Computed values

In$_{8}$P$_{7}$N in P3m1 by SCAN (remark: doubtful: it includes the strain energy of another functional's geometry) -> energy of formation -0.25 eV/atom
Ir$_{5}$Ru$_{4}$ in I4/mmm by rMS-RPBEl (remark: doubtful: it includes the strain energy of another functional's geometry) -> energy of formation -0.03 eV/atom